DFT results

Within PET-OMat-S+D3(BJ) (machine-learned potential), Be1 Na1 P1 (space group #129) is found to have a lowest optical phonon frequency at Γ (imaginary shown as negative) of 159.7 cm^-1, an orientation-averaged phonon thermal conductivity at 300 K of 11.84 W m⁻¹ K⁻¹, a lattice thermal conductivity perpendicular to the c axis at 300 K of 14.83 W m⁻¹ K⁻¹, a lattice thermal conductivity in the c direction at 300 K of 5.859 W m⁻¹ K⁻¹ and an average lattice thermal conductivity of the isotopically pure crystal at 300 K of 11.84 W m⁻¹ K⁻¹.
Al1 Cl6 In1 (space group #5) (+1% biaxial strain in the (001) plane, other dimensions held) was studied in rVV10, where its lowest optical phonon frequency at Γ (imaginary shown as negative) equals 75.75 cm^-1.
Within MACE-MPA-0 (machine-learned potential), L12-ordered Fe3Pt (-1.2% biaxial strain in the (110) plane) is found to have a lowest optical phonon frequency at Γ (imaginary shown as negative) of 128.9 cm^-1.
monoclinic As2Se3 (space group P21/c) (-1% uniaxial strain along [001]) was studied in rVV10, where its lowest optical phonon frequency at Γ (imaginary shown as negative) equals 14.37 cm^-1.
Within DFT (PBEsol), Mg2LaNbO6 (space group R3) is found to have a lowest optical phonon frequency at Γ (imaginary shown as negative) of 112.7 cm^-1.
Ca1 In4 O8 Sr1 (space group #216) (on the lattice of SrCaSc4O8) was studied in r2SCAN+D3(BJ)-ATM, where its lowest optical phonon frequency at Γ (imaginary shown as negative) equals 84.27 cm^-1, its average high-frequency dielectric constant equals 3.685, its isotropically averaged refractive index n(λ → ∞) equals 1.920 and its birefringence Δn (ne − no) equals 0.000.
Within rVV10, In3AlS6 (space group Cm) (at 2 GPa) is found to have a lowest optical phonon frequency at Γ (imaginary shown as negative) of -40.97 cm^-1.
In2 Li1 Na1 Se4 (space group #82) was studied in DFT (r2SCAN), where its lowest optical phonon frequency at Γ (imaginary shown as negative) equals 57.09 cm^-1, its average high-frequency dielectric constant equals 5.028, its isotropically averaged refractive index n(λ → ∞) equals 2.242 and its birefringence Δn (ne − no) equals 0.078.
Within DFT (LDA), Ga1 In1 S2 (space group #156) is found to have a lowest optical phonon frequency at Γ (imaginary shown as negative) of 23.50 cm^-1.
Within DFT (r2SCAN), Cu2 S2 Se2 Si1 Zn1 (space group #42) is found to have a lowest optical phonon frequency at Γ (imaginary shown as negative) of 72.19 cm^-1, an orientation-averaged phonon thermal conductivity at 300 K of 6.169 W m⁻¹ K⁻¹ and an average lattice thermal conductivity of the isotopically pure crystal at 300 K of 6.255 W m⁻¹ K⁻¹.
Al2 B1 Ga2 Sb5 (space group #160) was studied in DFT (r2SCAN), where its lowest optical phonon frequency at Γ (imaginary shown as negative) equals 35.76 cm^-1.
Mo2Ru3Ni (space group P3m1) (+1.5% shear strain between [11-20] and [1-100]) was studied in DFT (r2SCAN), where its lowest optical phonon frequency at Γ (imaginary shown as negative) equals 62.78 cm^-1.